Crystal, System, Theory, Remark, Quadrupole coupling C_Q of ¹⁷O [MHz], Field-gradient asymmetry η
amorphous InGaZnO4 (cooled at 270 K/ps), "O atom (of a hydroxyl; neighbours Ga at 1.91 Å (which has 3 O), In at 2.31 Å (6 O), In at 2.44 Å (5 O); H at 1.016 Å; 1.02 Å from the defect) at interstitial H (charge -1; as a hydroxyl; nearest metals Ga at 2.3 Å, Ga at 2.6 Å, In at 2.9 Å, Ga at 2.9 Å and Zn at 3.0 Å)", HSE06 on r²SCAN geometries, "such values missed their lab check; a learned potential made the glass; metals trap two of the electrons, and in HSE06 such forms are almost never as stable as charge +1; includes a lasting rearrangement of the glass", 4.96, 0.62